Simulation summary

double perovskite Ba2YMoO6
functional: r2SCAN
depth of absorption at 30.4 nm by TDDFT: 16.0 nm
depth of absorption at 58.4 nm by TDDFT: 5.2 nm
reflectance at 30.4 nm by TDDFT: 1.73 %
reflectance at 58.4 nm by TDDFT: 14.8 %

B2 YMg (Pm-3m)
functional: r2SCAN
depth of absorption at 30.4 nm by TDDFT: 18.5 nm
depth of absorption at 58.4 nm by TDDFT: 237.9 nm
reflectance at 30.4 nm by TDDFT: 0.94 %
reflectance at 58.4 nm by TDDFT: 0.00 %
depth of absorption at 30.4 nm over that at 58.4 nm: 0.078

Ir2 Mg1 Si2 (I4/mmm, no. 139)
functional: r2SCAN
depth of absorption at 30.4 nm by TDDFT: 21.6 nm
depth of absorption at 58.4 nm by TDDFT: 11.1 nm
reflectance at 30.4 nm by TDDFT: 0.81 %
reflectance at 58.4 nm by TDDFT: 16.7 %

Ce1 Mn2 Si2 (I4/mmm, no. 139)
functional: r2SCAN
depth of absorption at 30.4 nm by TDDFT: 38.3 nm
depth of absorption at 58.4 nm by TDDFT: 19.6 nm
reflectance at 30.4 nm by TDDFT: 0.52 %
reflectance at 58.4 nm by TDDFT: 3.7 %